Calculated properties

Within LDA, the tetragonal P42/nmc phase of ZrO₂ with Sr on 3.12% of the cation sublattice, 1.56% of O sites vacant for charge compensation and a further 1.56% vacant without compensation (cell and ions relaxed to zero stress, single Zr₃₁SrO₆₂ SQS cell) (remark: not checked against measurements) is found to have a shortest edge length of the pseudo-cubic unit cell of 5.049 angstrom, a length of the middle pseudocubic axis of 5.049 angstrom and a maximum pseudocubic lattice parameter of 5.107 angstrom.
Within TASK on r2SCAN geometries, P-4m2 InAlP₂ with 6.8×10²⁰ Sn atoms/cm³ occupying 6.25% of the Al positions (ordered alloy, periodic dopants in charge state q = 0, undoped lattice parameters from r2SCAN, w/o SOC) (remark: not checked against measurements) is found to have a net magnetic moment per dopant of 1 Bohr magnetons, an on-site magnetic moment of tin of 0.17 Bohr magnetons and a magnetic moment on the neighbours of Sn of 0.36 Bohr magnetons.
the aqueous-phase oxidation of SiF-Si at its Si-Si bond (corner site, H-passivated Si10 cluster, (111) model) by H₂O₂ with HCl (+3 explicit H2O, [preassociated etchant] = 1 M, stepwise oxidation) was studied in LC-ωPBE-D3(BJ)/SMD//B3LYP-D4 (remark: this method missed its lab check; in ωB97M-V/SMD it lies below a neighboring minimum, so is no barrier from that side), where its free energy of TS1 (Si–O formation with H transfer) relative to the isolated reactants at 25 °C equals 95.9 kJ mol⁻¹.
The point defect Ga_In in ordered In₀.₂₅Al₀.₇₅As (P4̄3m, No. 215) (ordered compound, μi set to the pure elements) was studied in HSE06 (remark: not checked against measurements), where its E_form (EF at midgap) equals -0.28 eV, its favored charge state for the Fermi level at the gap center equals 0.00 e and its formation energy at the VBM for charge state 0 equals -0.28 eV.